Calculated properties

compound	symmetry	case	method	result
novgorodovaite (CaCH2O3Cl)	-	neutral vacancy on the calcium sublattice, supercell of 32 atoms	PBEsol	computed widest band gap in the vicinity of the Fermi level 3.526 eV; computed gap between the highest occupied and lowest unoccupied levels 3.526 eV
Heusler MnNi2Sb	Fm-3m, no. 225	tin-for-antimony substitution, site fraction 1/8	PBE	near-Fermi-level density of states (DOS, window half-width ≈ 0.4 eV) 0.571 states/eV per atom; spin polarisation in the vicinity of the Fermi level -12.73 %; total spin moment per cell 30.96 μ_B; maximum local spin moment 3.498 μ_B
TiSiC2	R3m	(11-20) surface, 4.8 Å film	PBEsol	E_vac − E_CBM 4.11 eV
TiNbAl6	C2/m	-	r2SCAN	near-Fermi-level density of states (DOS, window half-width ≈ 0.4 eV) 0.302 states/eV per atom